{"formula": "bare WC(0001), ending in W", "case": "recoil ejection of C from the surface, kick along the outward normal to the C atom, which has 6 C-W bonds to the surface and lies 1.35 Å below the highest atom, 0.88 nm² cell at 0 K", "xc": "r2SCAN", "mean length of its C-W bonds to the surface (before the kick) [Å]": 2.18, "Bader partial charge on the recoil carbon atom before it is kicked [e]": -1.23, "average Bader charge on the bonded W neighbours prior to recoil [e]": 0.93}